DFT results

InReZr2 [P4/mmm] | DFT-PBEsol | formation energy from the elements: -0.3 eV/atom
trinickel nitride (Ni3N) [P6_322] | DFT-r2SCAN | formation energy from the elements: 0.0 eV/atom
InRbTe2 [I4/mcm] | DFT-HSE06 | formation energy from the elements: -0.8 eV/atom
MgLa2O4 [Cmce] | DFT-HSE06 | formation energy from the elements: -3.3 eV/atom
FeWO4Cl [P4/nmm] | HSE06+D3 | formation energy from the elements: -1.8 eV/atom
CaAlO4B [Ccc2] | DFT-r2SCAN | formation energy from the elements: -3.1 eV/atom
η-Ni3Ti | DFT-r2SCAN | formation energy from the elements: -0.5 eV/atom; vs measured: formation enthalpy -140.3 kJ/mol
dimer-phase caesium antimony iodide | DFT-r2SCAN | formation energy from the elements: -1.0 eV/atom